ZnHgCdMg2S5 (Cm, No. 8); AM05+U (remark: doubtful); directional harmonic mean hole mass ⟨1/m_h*⟩⁻¹ 0.505 m₀
Ag2SOH2 (Pmn21); r2SCAN; directional harmonic mean hole mass ⟨1/m_h*⟩⁻¹ 0.776 m₀
K2Cs2OAt2 (I4/mmm, No. 139); HSE06 (remark: doubtful); directional harmonic mean hole mass ⟨1/m_h*⟩⁻¹ 3.494 m₀
BaIn2S2Se2 (Cccm); PBEsol; directional harmonic mean hole mass ⟨1/m_h*⟩⁻¹ 0.631 m₀; polycrystalline shear modulus in the Voigt-Reuss-Hill approximation 16.63 GPa; VRH Young's modulus 42.25 GPa; VRH Poisson's ratio 0.270; polycrystalline P-wave velocity 3.311 km/s
ZnSn2PbSe3S (Cm, No. 8); PBEsol; directional harmonic mean hole mass ⟨1/m_h*⟩⁻¹ 0.278 m₀; polycrystalline shear modulus in the Voigt-Reuss-Hill approximation 13.24 GPa; VRH Young's modulus 34.64 GPa; ω_max(Γ) of the simulation cell 229.9 cm-1; PbSn2ZnS4–PbSn2ZnSe4 mixing energy (Cm endmembers as reference) 10.26 meV/atom; VRH Poisson's ratio 0.308
KSbSe2 (C2/c, No. 15); PBEsol; directional harmonic mean hole mass ⟨1/m_h*⟩⁻¹ 1.205 m₀; polycrystalline shear modulus in the Voigt-Reuss-Hill approximation 7.93 GPa; VRH Young's modulus 20.35 GPa; VRH Poisson's ratio 0.283; polycrystalline P-wave velocity 2.518 km/s
lutetium silver oxide (Lu3AgO6) (P2/m, No. 10); rMS-RPBEl (remark: doubtful); directional harmonic mean hole mass ⟨1/m_h*⟩⁻¹ 2.008 m₀
Ca2Ba2P2O (I4/mmm, No. 139); r2SCAN; directional harmonic mean hole mass ⟨1/m_h*⟩⁻¹ 0.336 m₀
barium strontium molybdenum oxide (Ba2SrMoO6) (Fm-3m, No. 225); TASK (remark: doubtful); directional harmonic mean hole mass ⟨1/m_h*⟩⁻¹ 2.011 m₀
strontium magnesium silicide (Sr7MgSi4) (P-43m, No. 215); HSE06; directional harmonic mean hole mass ⟨1/m_h*⟩⁻¹ 0.731 m₀
Sn2Ag4S2TeSe3 (P1, No. 1); r2SCAN (remark: doubtful: the gap is so narrow that the bands may be inverted); directional harmonic mean hole mass ⟨1/m_h*⟩⁻¹ 1.098 m₀
Ga5N3O3 (Pmm2); r2SCAN (remark: doubtful); directional harmonic mean hole mass ⟨1/m_h*⟩⁻¹ 2.536 m₀
Ga3In3SSe5 (Cm, No. 8); r²SCAN+D3(BJ); directional harmonic mean hole mass ⟨1/m_h*⟩⁻¹ 0.318 m₀
strontium lead oxide (SrPbO3) (C2/m, No. 12); r2SCAN; directional harmonic mean hole mass ⟨1/m_h*⟩⁻¹ 1.779 m₀; ω_max(Γ) of the simulation cell 601.1 cm-1
Zn3HgS3Se (R3m, No. 160); r²SCAN+D3(BJ); directional harmonic mean hole mass ⟨1/m_h*⟩⁻¹ 0.399 m₀
In2CaS3O (Cm, No. 8); PBEsol (remark: doubtful); directional harmonic mean hole mass ⟨1/m_h*⟩⁻¹ 0.641 m₀
cadmium manganese tin oxide (CdMn2SnO6) (R3, No. 146); PBEsol (remark: doubtful); directional harmonic mean hole mass ⟨1/m_h*⟩⁻¹ 0.725 m₀
gold aluminum gallium selenide (Au3Al2GaSe6) (C2/m, No. 12); WC (remark: doubtful); directional harmonic mean hole mass ⟨1/m_h*⟩⁻¹ 0.473 m₀
CaP2N4 (Cc, No. 9); optB88-vdW; directional harmonic mean hole mass ⟨1/m_h*⟩⁻¹ 1.203 m₀
scandium gallium aluminum nitride (Sc2GaAlN4) (I-4, No. 82); PBEsol; directional harmonic mean hole mass ⟨1/m_h*⟩⁻¹ 2.643 m₀; polycrystalline shear modulus in the Voigt-Reuss-Hill approximation 56.11 GPa; VRH Young's modulus 151.3 GPa; elastic stiffness constant C11 219.4 GPa; elastic stiffness constant C12 139.5 GPa
LiCd2InSe4 (I-42m); r2SCAN; directional harmonic mean hole mass ⟨1/m_h*⟩⁻¹ 0.378 m₀; ω_max(Γ) of the simulation cell 326.3 cm-1
SrHN (I4mm, No. 107); optB88-vdW; directional harmonic mean hole mass ⟨1/m_h*⟩⁻¹ 0.836 m₀; polycrystalline shear modulus in the Voigt-Reuss-Hill approximation 27.54 GPa; VRH Young's modulus 71.73 GPa; elastic stiffness constant C11 130.3 GPa; elastic stiffness constant C12 25.75 GPa
InAlSe2 (Cc); r2SCAN; directional harmonic mean hole mass ⟨1/m_h*⟩⁻¹ 0.539 m₀
MgHg2S3 (Cc); SOGGA; directional harmonic mean hole mass ⟨1/m_h*⟩⁻¹ 0.249 m₀
lithium copper titanium sulfide (Li2Cu2TiS4) (I-42m, No. 121); PBEsol; directional harmonic mean hole mass ⟨1/m_h*⟩⁻¹ 0.864 m₀; polycrystalline shear modulus in the Voigt-Reuss-Hill approximation 18.68 GPa; VRH Young's modulus 49.30 GPa; elastic stiffness constant C11 97.52 GPa; elastic stiffness constant C12 29.91 GPa
CaSiN2 (I-42d, No. 122); MS0; directional harmonic mean hole mass ⟨1/m_h*⟩⁻¹ 1.333 m₀
SrGaTaSe5 (C2/c); HSE06 (remark: doubtful: the gap is so narrow that the bands may be inverted); directional harmonic mean hole mass ⟨1/m_h*⟩⁻¹ 0.152 m₀
yttrium silver gallium sulfide (YAg2GaS4) (I-4, No. 82); MS-B86bl; directional harmonic mean hole mass ⟨1/m_h*⟩⁻¹ 2.040 m₀
scandium lutetium oxide (ScLuO3) (P-6m2, No. 187); HLE17; directional harmonic mean hole mass ⟨1/m_h*⟩⁻¹ 1.959 m₀
Ga2CuLiSe2S2 (C2, No. 5); rMS-RPBEl; directional harmonic mean hole mass ⟨1/m_h*⟩⁻¹ 0.750 m₀
Sr2HfZr2O8 (C2/m); r2SCAN; directional harmonic mean hole mass ⟨1/m_h*⟩⁻¹ 2.409 m₀; ω_max(Γ) of the simulation cell 659.1 cm-1; Sr2Hf3O8–Sr2Zr3O8 mixing energy (C2/m endmembers as reference) -2.238 meV/atom
indium gallium aluminum arsenide (In2Ga2AlAs5) (I-4m2, No. 119); r²SCAN+rVV10; directional harmonic mean hole mass ⟨1/m_h*⟩⁻¹ 0.124 m₀